When ε-TiH2 (I4/mmm) is calculated with GGA-PBE, the elastic tensor component C13 is 116.2 GPa, the elastic tensor component C33 is 163.9 GPa, the elastic tensor component C44 is 16.54 GPa, the polarization-averaged intraband plasma energy is 3.103 eV, the ħω_p,ab is 3.019 eV and the c-axis unscreened plasma energy is 3.262 eV.
We ran HSE06@PBE on GaYN2 (P3m1) and found that its calculated band gap E_g is 2.00 eV.
We ran r²SCAN+rVV10 on Cu2MoTi (P-6m2) (on the lattice of TiTaCu2) and found that its electronic DOS in a window of about ±0.2 eV centered on the Fermi energy is 1.037 states/eV per atom.
We ran r²SCAN on B2 AuLu (Pm-3m) and found that its EPC constant λ is 0.484 and its 300 K electron mean free path is 6.325 nm.
We ran HSE06@PBE on dolomite MgCaC2O6 (R-3) and found that its calculated smallest valence-to-conduction band gap at the same k-point is 7.728 eV.
We ran GGA-PBEsol on Al2InScN4 (R3m) (remark: without LO-TO splitting) and found that its highest optical phonon frequency at Γ is 708 1/cm.
In the lab, AlAs (F-43m) shows a band gap of 2.16 eV (cubic, indirect). When zincblende AlAs (F-43m) is calculated with GW (G0W0@PBE), the calculated band gap E_g is 1.94 eV.
When Rh2BaP2 (I4/mmm) is calculated with GGA-PBEsol, the volume per atom is 19.2 Å³/atom.